r2SCAN+rVV10//rev-vdW-DF2 gives the surface reaction Al(N(CH3)2)(CH3O)(ads) → Al(N(CH3)2)(ads) + CH3O(ads) on the Al termination of Al3Ta(110) (remark: the same calculation in rev-vdW-DF2 missed its lab check) a transition-state energy relative to the adsorbed reactant of 0.73 eV.

rev-vdW-DF2 predicts that Co adatom formation via Co(CH3N(CH2)CH2CH2N(CH3)CH3)* → Co* + CH3N(CH2)CH2CH2N(CH3)CH3* on the Si-terminated (111) face of CoSi2 (remark: this method missed its lab check) has a transition-state energy relative to the adsorbed reactant of 0.98 eV.

optB88-vdW//rev-vdW-DF2 predicts that the reaction SiClF* → SiF* + Cl* on Ru/Si-terminated CsCl-type RuSi(110) (remark: the same calculation in rev-vdW-DF2 missed its lab check) has a transition-state energy relative to the adsorbed reactant of 0.64 eV.

rev-vdW-DF2 predicts that CH2C(O)CHCCH* → CH2CCHCCH* + O* on Mo(110) (remark: this method missed its lab check) has a transition-state energy relative to the adsorbed reactant of 0.74 eV.

r2SCAN+rVV10//rev-vdW-DF2 predicts that the elementary step CH2C(CH)CH2* + * → CH2C(C)CH2* + H* on RuAl(100) with Al termination (remark: the same calculation in rev-vdW-DF2 missed its lab check; the barrier may be too low, as DFT didn't follow the whole path) has a transition-state energy relative to the adsorbed reactant of 1.29 eV.

RPBE//rev-vdW-DF2 gives CNH(ads) → NH(ads) + C(ads) on Si-terminated NbSi2(10-12) a transition-state energy relative to the adsorbed reactant of 1.37 eV.

rev-vdW-DF2 predicts that the reaction Ru(dmbd)(CO)3* → Ru(dmbd)(CO)2* + CO* on Ru(0001) precovered with 10.1 H per nm² (1.59 nm² cell, dmbd: 2,3-dimethylbutadiene) (remark: this method missed its lab check on clean surfaces' barriers; the search may have missed a lower arrangement of the layer) has a transition-state energy relative to the adsorbed reactant of 0.16 eV, an ETS relative to the gas-phase reactant of -2.96 eV and an ETS(covered) − ETS(clean), both relative to the gas phase of 0.60 eV.

optB88-vdW//rev-vdW-DF2 gives the reaction Al(EtCp)Cl* → Al(EtCp)* + Cl* on Al/Ni-terminated NiAl(110) (remark: the same calculation in rev-vdW-DF2 missed its lab check) a transition-state energy relative to the adsorbed reactant of 0.16 eV.

RPBE//rev-vdW-DF2 predicts that loss of a C atom from CCHCHCCCHC* to the Ir(211) surface, leaving CHCHCCCHC* + C* has a transition-state energy relative to the adsorbed reactant of 1.30 eV.

rev-vdW-DF2 predicts that the reaction cyclo[CCHCHCHCH]* → CHCHCHCHC* on Al/Rh-terminated RhAl(110) (remark: this method missed its lab check; the saddle has no imaginary mode on a rigid slab) has a transition-state energy relative to the adsorbed reactant of 1.11 eV.

r2SCAN+rVV10//rev-vdW-DF2 gives the reaction Rh(cod)(Cp)* → Rh(cyclo[CCHCHCHCH])(cod)* + H* on Rh(111) precovered with 10.2 H per nm² (1.57 nm² cell, cod: 1,5-cyclooctadiene) (remark: the same calculation in rev-vdW-DF2 missed its lab check on clean surfaces' barriers; the barrier may be too high, as the path starts above the reactants' lowest state; the slab's lower magnetic state isn't used) a transition-state energy relative to the adsorbed reactant of 0.45 eV and an ETS(covered) − ETS(clean), both relative to the gas phase of 0.07 eV.

optB88-vdW//rev-vdW-DF2 gives the reaction CH3CH(CH3)OH* → CH3CH(CH3)O* + H* on N/Ti-terminated TiN(100) (remark: the same calculation in rev-vdW-DF2 missed its lab check) a transition-state energy relative to the adsorbed reactant of 0.40 eV and an ETS relative to the gas-phase reactant of -0.53 eV.

rev-vdW-DF2 gives the reaction SiClOH* → SiOH* + Cl* on Si-terminated Mo5Si3(110) (remark: this method missed its lab check) a transition-state energy relative to the adsorbed reactant of 0.73 eV.

r2SCAN+rVV10//rev-vdW-DF2 predicts that the reaction TiCpCl3* → TiCpCl2* + Cl* on Al-terminated γ-TiAl(110) (remark: the same calculation in rev-vdW-DF2 missed its lab check; the energy of spin polarization is rev-vdW-DF2's; only an estimate, as no saddle converged; the slab's lower magnetic state isn't used) has a transition-state energy relative to the adsorbed reactant of 0.18 eV and an ETS relative to the gas-phase reactant of -0.72 eV.

rev-vdW-DF2 predicts that splitting of C2H4(ads) into 2 CH2(ads) fragments over Si-terminated tetragonal MoSi2 (112) (remark: this method missed its lab check) has a transition-state energy relative to the adsorbed reactant of 1.62 eV and an ETS relative to the gas-phase reactant of 0.30 eV.

optB88-vdW//rev-vdW-DF2 gives the reaction Mo((CH3)3CNH)((CH3)3CN)(NH3)* → Mo((CH3)3CN)2(NH3)* + H* on Mo/N-terminated β-Mo2N(001) (remark: the same calculation in rev-vdW-DF2 missed its lab check; the program warned about an electronic state; the barrier may be too low, as DFT didn't follow the whole path) a transition-state energy relative to the adsorbed reactant of 1.07 eV.